{"formula": "Co11Ni12B6", "sg": "Fm-3m", "xc": "DFT (r2SCAN)", "total magnetic moment per atom [μ_B/atom]": 0.72}